According to r²SCAN, the V2Mn2C3(10-14) surface [R-3m] has a surface energy per unit area of 1.9 J/m2.